Calculated properties

| Compound | Symmetry | System | Method | Remark | Result |
|---|---|---|---|---|---|
| GeS | R3m | - | PBE | - | lowest q = 0 optical phonon frequency ν_opt (minus sign if imaginary) 125.9 cm⁻¹ |
| W5Mo2N7 | P-6m2 | at 6 GPa | PBEsol | - | mean atomic volume 9.9 A^3/atom |
| vanadium aluminum gallium oxide (V₂AlGaO₆) | R3 | - | r2SCAN | doubtful: it includes the strain energy of another functional's geometry | ΔE_f -2.66 eV atom⁻¹ |
| D023 ZrAl₃ | I4/mmm | at p = 8 GPa | PW91 | - | density of states N(E) averaged over approximately E_F ± 0.2 eV 0.256 states/eV per atom |
| Cs3BrI2 | P4/mmm | +1.5% biaxial strain in the (001) plane | PBEsol | - | lowest q = 0 optical phonon frequency ν_opt (minus sign if imaginary) 23.65 cm⁻¹ |
| gadolinium erbium selenide (GdErSe₃) | Pnma | - | PBE+U | 4f levels left out | theoretical band gap on the k-point mesh, which may exceed the true gap (0 if below 0.1 eV) 0.38 eV |
| tetragonal BaNi2As2 | I4/mmm | +1.5% biaxial strain in the (001) plane | PBEsol | - | (001) out-of-plane strain -2.113 % |
| YAlPAs | R3m | - | LDA | - | mean atomic volume 25.4 A^3/atom |